crystal & symmetry & theory & heat of formation [eV atom⁻¹] \\
\hline
orthorhombic Ge2 La1 Pd1 & Cmcm & r²SCAN & -0.9 \\
tetragonal Ge4 W3 & I4/mmm & r²SCAN & 0.1 \\
trigonal Al16 Hf15 Ti16 Y1 & P-3m1 & r²SCAN & -0.3 \\
orthorhombic Fe1 Nb1 P1 & Pnma & r²SCAN & -0.8 \\
orthorhombic Ca3 O7 V2 & Cmc2_1 & r²SCAN & -3.0 \\
tetragonal As1 Ni5 Se2 & I4/mmm & r²SCAN & -0.3 \\
trigonal ordered InTe0.5S0.5 & P3m1 & rev-vdW-DF2 & -0.3 \\
orthorhombic ordered SbTe0.5S2.5 & Cmcm & r2SCAN+rVV10 & -0.1 \\
rhombohedral Na1 P2 Sn2 & R-3m & vdW-DF3-opt2 & -0.2 \\
AgTaP2O6(P2O7) & P212121 & r²SCAN & -2.3 \\
monoclinic Sn1 Te5 & P2/m & r²SCAN & 0.0 \\
monoclinic Cu1 Nb1 Te2 & P2_1/m & r²SCAN & -0.4 \\